{"compound": "the reaction PH2* → PH* + H* on β-Mo2N(001)", "method": "non-spin-polarized r2SCAN+rVV10//rev-vdW-DF2 in VASP", "remark": "the same calculation in rev-vdW-DF2 missed its lab check; these minima needn't be the lowest", "forward barrier from the local minimum just before the transition state [eV]": 0.028, "reverse barrier from the local minimum just after the transition state [eV]": 1.176}
{"compound": "reaction Al(CH3)ClF* → Al(CH3)F* + Cl* on D023-ZrAl3(110)", "method": "non-spin-polarized r2SCAN+rVV10//rev-vdW-DF2 in VASP", "remark": "the same calculation in rev-vdW-DF2 missed its lab check; these minima needn't be the lowest", "forward barrier from the local minimum just before the transition state [eV]": 0.173, "reverse barrier from the local minimum just after the transition state [eV]": 0.151}
{"compound": "reaction CCHCHCHCC* → CCHCHCHC* + C* on RuAl(110)", "method": "non-spin-polarized r2SCAN+rVV10//rev-vdW-DF2 in VASP", "remark": "the same calculation in rev-vdW-DF2 missed its lab check; these minima needn't be the lowest", "forward barrier from the local minimum just before the transition state [eV]": 0.402, "reverse barrier from the local minimum just after the transition state [eV]": 1.081}
{"compound": "the reaction Al(CH3CH(CH2)CH3)* → Al* + CH3CH(CH2)CH3* on η2-CuAl(001)", "method": "non-spin-polarized r2SCAN+rVV10//rev-vdW-DF2 in VASP", "remark": "the same calculation in rev-vdW-DF2 missed its lab check; these minima needn't be the lowest", "forward barrier from the local minimum just before the transition state [eV]": 0.193, "reverse barrier from the local minimum just after the transition state [eV]": -0.033}